DFT results

* SiO2 on Si(001) (model 3), Si atom (bonded to 3 Si at 2.35 to 2.46 Å; 2.4 Å from the defect's centre; 2.5 Å into the Si from the interface) at a Si vacancy with added 2 H (charge 0; 3.4 Å into the Si from the interface) in a stack: r²SCAN ΔSCF on HSE06 geometries (remark: atoms' shifts narrowly missed their lab check; one small model of the interface; the frozen core made Si's shifts 12% too large in test molecules) Si 2p BE shift vs. the same atom without the defect 0.07 eV